DFT results

(100)-oriented SrIr2Si2 surface (I4/mmm), 16.4 Å thick by TASK → theoretical band gap 0.00 eV
W3Sn (Pm-3n) by HSEsol → theoretical band gap 0.00 eV
(100)-oriented ZrNbGa surface (I4/mmm), 7.6 Å thick by r2SCAN+SOC → theoretical band gap 0.00 eV
V4NiGa (Cmmm), (010) surface, 12.4 Å film by HISS+SOC → theoretical band gap 0.00 eV